formula, space group, case, method, mean radial displacement of the defect's first coordination shell (positive outward) [Å], largest displacement magnitude among host-lattice atoms [Å]
Mg₅Ag₅Zn₂, C2/m, "point defect V_{Ag} (q = 0) (13-fold site), 36-atom cell", DFT-r2SCAN, -0.018, 0.110
Cd₅ZnS₆, Pm, "point defect V_{S} (q = 0) (site 2 of 6), 24-atom cell", DFT-r2SCAN, -0.264, 0.625
ordered In₀.₈Ga₀.₂As₀.₂Sb₀.₈, R3m, "point defect V_{Sb} (q = 0) (site 2 of 4), 30-atom cell", DFT-r2SCAN, -0.296, 0.532
Y₂MnPt₃Si₄, P4̄m2, "point defect Si_{Pt} (q = 0) (4-fold site), 30-atom cell", DFT-r2SCAN, 0.092, 0.150
In₄N₂PAs, P3m1, "point defect V_{In} (q = 0) (next to 4 N), 32-atom cell", DFT-r2SCAN, 0.162, 0.432
ordered Cd₀.₈₇₅Hg₀.₁₂₅Se, P3m1, "point defect V_{Cd} (q = 0) (site 3 of 7), 48-atom cell", DFT-r2SCAN, -0.190, 0.255
ordered TlBr₀.₆I₀.₄, C2/m, "point defect V_{Tl} (q = 0) (next to 4 Br, 2 I and 1 Tl), 30-atom cell", DFT-r2SCAN, 0.043, 0.188
Cd₂ZnTe₃, Pm, "point defect V_{Zn} (q = 0) (site 1 of 2), 24-atom cell", DFT-r2SCAN, -0.100, 0.183